Computed values

BiCuF6 (bismuth copper fluoride) (No. 148), (01-12) surface plane, outermost layer F, subsurface 2 F by r²SCAN => outward shift δz of outer F atoms with respect to mid-slab -0.42 angstrom
La-Ni-Zn compound La3Ni3Zn (No. 63), neutral V_La, site 8f at 0 0.29 0.1, La-rich by r²SCAN => ΔE_f 1.75 eV